Simulation summary

r2SCAN meta-GGA gives the Ta_Hf–N_O pair in hafnium zirconate [Pc] (polar orthorhombic phase, Hf and Zr in alternate (001) planes, charge -2, on the O site with 2 Hf at 2.13 to 2.25 Å and 2 Zr at 2.13 to 2.26 Å, atom: Ta with 1 N at 1.98 Å and 5 O at 2.06 to 2.23 Å, part of the defect) a Bader charge of Ta (ground state) of 2.24 e.
r2SCAN on r2SCAN+rVV10 geometries predicts that a surface Ta atom (bonded to 5 N, and to N of the adsorbate; 0.6 Å below the adsorbate-free surface's top heavy atom) beside intact adsorbed HNMe2 on bare cubic TaN(100), distorted (coverage 0.65 per nm²) (remark: the thin slab distorts; the surface is metastable, as it has a lower form) has a Bader charge of Ta (ground state) of 1.86 e and a Bader charge of Ta (with the core hole, counting its charge) of 1.35 e.
r2SCAN meta-GGA gives Ta substituted at the Ti position in non-crystalline TiB2 (mean across local environments, one per site) (remark: a learned potential made the glass) a Bader charge of Ta of 1.26 e, a Bader volume of Ta of 13.4 Å³, a magnetic moment of Ta of 0 μB and a distance from Ta to its nearest atom of 2.29 Å.
r2SCAN on r2SCAN+rVV10 geometries gives a surface Ta atom (bonded to H and 10 Ta, and to As of the adsorbate; 0.1 Å above the adsorbate-free surface's top heavy atom; one of 2 alike) beside reacted AsH3 (split into As (on Ta) and 3 × H (on Ta)) on bare Ta(110) surface (adsorbed at a surface density of 0.81 × 10¹⁴ per cm²) (remark: other products may be lower) a Bader charge of Ta (ground state) of 0.43 e, a Bader charge of Ta (with the core hole, counting its charge) of -0.31 e and a range of the initial-state Ta 4f7/2 shifts over the like atoms (highest less lowest) of 0.30 eV.